Computed values

- hexagonal SrCuGe in No. 194, (11-20)-oriented surface, 8.3 Å thick: r²SCAN E_surf 1.01 J m-2
- trigonal zirconium tungstate in No. 164: rVV10 conduction-band effective mass 0.82 m0
- orthorhombic InGa2Sb3 in No. 36, (1 1 0)-oriented surface, 13.0 Å thick: MACE-MPA-0 (machine-learned potential) E_surf 0.38 J m-2
- rhombohedral NiAgCu3 in No. 160, (11-20)-oriented surface, 7.8 Å thick: r²SCAN E_surf 1.47 J m-2
- pyrite-type SnN2: HSE calculated largest energy gap near the Fermi level 2.398 eV, calculated energy gap between occupied and unoccupied states 2.398 eV
- orthorhombic YPtAg in No. 63, (0 1 0)-oriented surface, 14.3 Å thick: BEEF-vdW calculated electronic band gap 0.00 eV
- monoclinic HfTaSe2Te2 in No. 8, 2D slab, 1-layer slab: r²SCAN (remark: doubtful: it includes the strain energy of another functional's geometry) formation enthalpy -0.89 eV per atom
- hexagonal Nb6CN5 in No. 187, substitutional P on the N site (site 2 of 3), 1 in every 20 substituted: HSE substitution energy E_sub 2.78 eV
- monoclinic Ca2MgHg3O6 in No. 12: MACE-MPA-0+D3(BJ) (machine-learned potential) isotropic aggregate V_S 1.695 km/s, Debye temperature from elastic constants 226.4 K
- tetragonal ytterbium rhodium silicide in No. 139, neutral antisite Si on the Rh sublattice, supercell size: 25 atoms, reference: pure elements: LDA (remark: doubtful: it includes the strain energy of another functional's geometry) E_form 2.43 eV
- La2ZnTiO6 in P21/c, (010) surface, 5.6 Å film: HSE E_surf 0.96 J m-2
- SrAlNbO5 in C2/c, Sn substituting for Nb, 1 in 4: HSE total spin magnetic moment of the cell 1 μB
- monoclinic BaSrCuAsO in No. 6: HSE calculated electronic band gap 1.27 eV
- cubic nickel orthosilicate in No. 227, substitutional N on the O site, 1 in every 16 substituted: r²SCAN total spin magnetic moment of the cell 15 μB, largest single-site spin moment (m_max) 1.680 μB
- Hf4S3Se4Te in P3m1, Lu substituting for Hf (site 2 of 4), 1 in 12: r²SCAN+D3(BJ) average DOS within approximately ±0.4 eV of the Fermi level 0.142 states/eV per atom
- orthorhombic ordered In0.5Al0.5S in No. 46, (0 1 0)-oriented surface, 9.0 Å thick: LDA (remark: doubtful: it includes the strain energy of another functional's geometry) E_surf 0.33 J m-2
- rhombohedral SnGeSeTe in No. 160, (0 1 0)-oriented surface, 8.3 Å thick: AM05 ionization potential 4.56 eV
- tetragonal KBaTa2O6 in No. 139: r²SCAN average DOS within approximately ±0.4 eV of the Fermi level 0.174 states/eV per atom
- tetragonal Sc5Ru4Au in No. 123, (1 1 0)-oriented surface, 4.5 Å thick: HSE (remark: doubtful: it includes the strain energy of another functional's geometry) E_surf 1.92 J m-2
- monoclinic Ti3AlC in No. 12, substitutional As on the Al site, 1 in every 7 substituted: HSE average DOS within approximately ±0.4 eV of the Fermi level 0.493 states/eV per atom
- ZrWGe in Pnma: HSE average DOS within approximately ±0.4 eV of the Fermi level 0.328 states/eV per atom
- orthorhombic ordered HgSe0.6Te0.4 in No. 44: Stillinger-Weber (force field) polycrystalline shear modulus in the Voigt-Reuss-Hill approximation 16.61 GPa, Young's modulus (Voigt–Reuss–Hill average) 44.62 GPa, VRH Poisson's ratio 0.343, longitudinal wave velocity of the polycrystalline aggregate 2.912 km/s, isotropic aggregate V_S 1.423 km/s, Debye temperature from elastic constants 152.7 K
- monoclinic Au8Al in No. 12, neutral C in an interstitial position, 27-atom supercell, Au-rich conditions: PET-MAD-S 1.6 (machine-learned potential) E_form 3.63 eV
- SrMg2N2 in P4mm, Cu substituting for Mg, 8.33% Cu: GGA-PBEsol total spin magnetic moment of the cell 1 μB, largest single-site spin moment (m_max) 0.181 μB